crystal & symmetry & functional & result \\
\hline
C$_{10}$H$_{9}$N$_{3}$O$_{2}$ & P2$_{1}$, No. 4 & DFT-HSE06 & calculated least direct gap 4.68 eV; calculated band gap with spin-orbit coupling 4.68 eV \\
PdAu$_{3}$Ga$_{2}$ & C2/m, No. 12 & DFT-r2SCAN & volume 16.7 Å³/atom \\
CaCoB14 & Imma & DFT-r2SCAN & field gradient Vzz (Ca) 3.50 ×10²¹ V/m²; field gradient's asymmetry (Ca) 0.45; quadrupole coupling size (Ca) 3.46 MHz; highest NQR line (Ca) 0.725 MHz; field gradient Vzz (Co) 7.00 ×10²¹ V/m²; field gradient's asymmetry (Co) 0.89 \\
Y6PtS5 & C2/m & DFT-r2SCAN & elastic constant (C11) 151 GPa; elastic constant (C12) 43.2 GPa; elastic constant (C13) 59.2 GPa; elastic constant (C22) 152 GPa; elastic constant (C23) 59.6 GPa; elastic constant (C33) 136 GPa \\
HfCo$_{5}$ & Cmmm, No. 65 & DFT-r2SCAN & magnetic moment 1.16 μB/atom \\
Sc$_{3}$TeS & P2$_{1}$/m, No. 11 & DFT-r2SCAN & states at Fermi level with spin-orbit coupling 0.65 per eV per atom \\
Sc$_{3}$HfIr$_{4}$ & I4/mmm, No. 139 & DFT-r2SCAN & states at the Fermi level per eV per atom of its element (Sc 3d) 0.23; states at the Fermi level per eV per atom of its element (Hf 5d) 0.31; states at the Fermi level per eV per atom of its element (Ir 5d) 0.58 \\
Ba$_{2}$Au$_{4}$GeSi$_{3}$ & P-4m2, No. 115 & DFT-r2SCAN & width of hyperbolic range 0.00 eV; mean interband ε2 from 800 to 2500 nm 27 \\
LaIn$_{2}$ & P6/mmm, No. 191 & DFT-r2SCAN & mean Bader basin volume (La) 25.7 Å³; mean Bader basin volume (In) 29.6 Å³ \\
Y$_{3}$Rh$_{2}$Ga$_{9}$ & Immm, No. 71 & DFT-r2SCAN & volume 17.6 Å³/atom \\
Ni$_{3}$Ga$_{2}$Al & P-3m1, No. 164 & DFT-r2SCAN & unscreened plasma energy of free electrons 7.20 eV; least unscreened plasma energy over polarisations 7.14 eV; lowest plasmon 18.01 eV; sunlight absorbed by an opaque piece 38 %; daylight through a 10 nm film 39 %; width of hyperbolic range 0.00 eV \\
Pd$_{2}$ZrGa & Pmmn, No. 59 & DFT-r2SCAN & unscreened plasma energy of free electrons 3.43 eV; least unscreened plasma energy over polarisations 3.35 eV; lowest plasmon 13.49 eV; sunlight absorbed by an opaque piece 47 %; daylight through a 10 nm film 22 %; width of hyperbolic range 0.00 eV \\
InMo$_{4}$Se$_{8}$ & F-43m, No. 216 & DFT-r2SCAN & band centre from the valence band top (filled shells, Se 4p) -3.31 eV \\
MnPd$_{3}$ & I4/mmm, No. 139 & DFT-r2SCAN & volume 14.9 Å³/atom \\
Ba$_{4}$Mn$_{3}$PuO$_{12}$ & C2/m, No. 12 & r2SCAN+U & electrons per atom (filled shells, Pu 5f) 4.8; band centre from the valence band top (filled shells, Pu 5f) -1.44 eV; electrons per atom (filled shells, O 2p) 5.0; band centre from the valence band top (filled shells, O 2p) -2.89 eV \\
BaGa$_{3}$ & P6$_{3}$/mmc, No. 194 & DFT-r2SCAN & states at the Fermi level 0.62 per eV per atom \\
BiKP4O12 & #14 & DFT-r2SCAN & hole mass (at 3° from a) 2.5 m_e; hole mass (along b) 2.7 m_e \\
C$_{9}$H$_{8}$O$_{4}$S & P-1, No. 2 & r2SCAN+rVV10 & shear modulus 6.4 GPa; Young's modulus 16.8 GPa; Poisson ratio 0.32; density 1.62 g/cm³; hydrostatic bulk modulus 14.5 GPa; universal anisotropy index 8.3 \\
MgSc3Zr2N6 & C2/m & DFT-r2SCAN & nearest neighbours (Zr–N) 2.17 Å; nearest neighbours (Sc–N) 2.22 Å; nearest neighbours (Mg–N) 2.26 Å \\
C$_{10}$H$_{16}$N$_{4}$O$_{9}$Pb & P-1, No. 2 & r2SCAN+rVV10 & energy above hull 203 meV/atom; cohesive energy 4.61 eV/atom; density 2.42 g/cm³; formation energy with spin-orbit coupling -0.544 eV/atom \\
Pt$_{3}$AuBi$_{8}$ & R-3, No. 148 & r2SCAN+rVV10 & states at the Fermi level per eV per atom of its element (Pt 5d) 0.20; states at the Fermi level per eV per atom of its element (Au 5d) 0.11; states at the Fermi level per eV per atom of its element (Bi 6s) 0.042; states at the Fermi level per eV per atom of its element (Bi 6p) 0.34 \\
TmZnAl & P6$_{3}$/mmc, No. 194 & DFT-r2SCAN & quadrupole coupling size (Al) 8.52 MHz; highest NQR line (Al) 2.56 MHz \\
La4SeS3 & Pm-3m & r2SCAN+rVV10 & electrons per atom (filled shells, La 5d) 2.1; electrons per atom (filled shells, La 4f) 0.2; band centre from the Fermi level (filled shells, La 4f) -2.36 eV; electrons per atom (filled shells, Se 4p) 4.3; band centre from the Fermi level (filled shells, Se 4p) -4.56 eV; electrons per atom (filled shells, S 3p) 4.5 \\
Zr$_{2}$Ni$_{3}$CuIn$_{2}$ & P3m1, No. 156 & DFT-r2SCAN & elastic constant (C11) 232 GPa; elastic constant (C12) 113 GPa; elastic constant (C13) 93.7 GPa; elastic constant (C33) 223 GPa; elastic constant (C44) 50.6 GPa; elastic constant (C14) 3.3 GPa \\
K3Y3ThTe8 & R-3m & r2SCAN+rVV10 & volume 37.3 Å³/atom \\
C$_{16}$H$_{21}$AlClN & P-1, No. 2 & r2SCAN+rVV10 & electron effective mass 5.20 m_e \\
Li$_{9}$Al$_{4}$ & C2/m, No. 12 & DFT-r2SCAN & states at the Fermi level per eV per atom of its element (Al 3p) 0.44 \\
Sr2Pd6SnB & R-3m & DFT-r2SCAN & states at the Fermi level 0.39 per eV per atom \\
ZrIrGa & Pnma, No. 62 & DFT-r2SCAN & formation energy -0.91 eV/atom \\
CaCo$_{3}$P$_{2}$ & C2/m, No. 12 & DFT-r2SCAN & volume 13.6 Å³/atom \\
CdSbO$_{2}$F & P2$_{1}$/m, No. 11 & r2SCAN + SOC & valence spin splitting 0.00 meV; valence spin splitting coefficient α 0.00 eV Å; conduction spin splitting 0.00 meV; conduction spin splitting coefficient α 0.00 eV Å \\
NiHfF$_{6}$ & Fm-3m, No. 225 & r2SCAN+U & gap slope with pressure 19.0 meV/GPa; calculated gap slope with log volume -1.80 eV; calculated least direct gap slope with log volume -1.81 eV; log moment slope with log volume -0.02; hydrostatic bulk modulus 94.5 GPa \\